GW (G₀W₀@r²SCAN) run on ordered Sn0.25Si0.75 [P3m1], -3% uniaxial strain along [0001] (remark: doubtful) finished: calculated Eg (direct) = 0.548 eV